{"formula": "polar orthorhombic (Pca21) ZrO2 with Co on 6.25% of the cation sites and compensating vacancies on 3.12% of the O sites", "case": "stress-free, one quasi-random Zr30Co2O62 cell, lowest unconstrained path found for polarization reversal in 32 formula units", "xc": "HSE06 on r2SCAN+rVV10 geometries", "calculated band gap (at the transition state) [eV]": 4.43}